Q: What does r2SCAN on HSE06 geometries give for zinc on the gallium site ($\mathrm{Zn_{Ga}}$) in InGaZnO$_{4}$ (space group P2/m, no. 10) (Ga and Zn ordered in rows, charge 0, spin 1/2, about Cs symmetry, nucleus: Zn with 4 O at 1.94 to 1.98 Å, part of the defect, 2.52 Å from the atom with the most spin) (remark: the isotropic part lacks core polarization)?
A: The ⁶⁷Zn isotropic hyperfine interaction A$_{iso}$ is -21.2 MHz and the ⁶⁷Zn anisotropic hyperfine constant b (A∥ = a + 2b) is 4.44 MHz.

Task: estimate the DD-PBE0 on HSE06 geometries result for phosphorus incorporated on the oxygen sublattice ($\mathrm{P_{O}}$) in ZnO (charge 0, spin 1/2, about C1 symmetry, nucleus: Zn with 3 O at 1.95 to 1.98 Å and 1 P at 2.29 Å, 2.29 Å from the atom with the most spin) (remark: the isotropic part lacks core polarization).
Answer: ⁶⁷Zn isotropic hyperfine interaction A$_{iso}$ 9.00 MHz and ⁶⁷Zn anisotropic hyperfine constant b (A∥ = a + 2b) 5.55 MHz